hybrid DFT (HSE06) gives LiCuPb$_2$Cl$_6$ in R3 an onset of the high-absorption region (α ≥ 10/μm) of 4.100 eV, a reflectivity at 589 nm of 12.14 %, an index of refraction n for 589 nm light of 2.070, an imaginary refractive index (589 nm) of 0.000, an index of refraction n for 193 nm light of 2.460 and an imaginary refractive index (193 nm) of 0.910. r2SCAN+D3(BJ) gives BSe in P$\bar{3}$m1 an onset of the high-absorption region (α ≥ 10/μm) of 3.594 eV, a reflectivity at 589 nm of 22.88 %, an index of refraction n for 589 nm light of 2.834, an imaginary refractive index (589 nm) of 0.000, an index of refraction n for 193 nm light of 3.057 and an imaginary refractive index (193 nm) of 2.256.